Calculated properties

[r2SCAN+rVV10 on rescaled r2SCAN geometries] NbN in P-6m2, V_N–C complex (remark: not checked against measurements): log₁₀(N_vac/N_host) for a trapped C fraction of 0.5 at T = 100 °C = -109.9, log₁₀(N_vac/N_host) for a trapped C fraction of 0.5 at T = 400 °C = -60.8, log₁₀(N_vac/N_host) for a trapped C fraction of 0.5 at T = 800 °C = -38.0